Computed values

According to r²SCAN+D4, the Cl4HgK2 (010) surface in C2/m, No. 12 (film thickness 10.4 Å) has an EA of 4.14 eV.